missing oxygen atom with 2 added hydrogen atoms near the monolayer-MoS2/amorphous-Al2O3 interface, 1.5 Å into the amorphous Al2O3 from interface 1
functional: TASK
remark: one site in one model; includes a wider rearrangement of the stack; the defect moves or rebonds away from this site; the same calculation in HSE06 missed its lab check
CTL (+2/0) referenced to the VBM of single-layer MoS2: 1.69 eV